Task: estimate the PBE0-D3(BJ)//ωB97X-D3(BJ) result for dissociative electron capture by gaseous AgCl(CO) to give Ag(CO) + Cl⁻ (remark: not checked against measurements).
Answer: thermodynamic threshold energy at 0 K 0.66 eV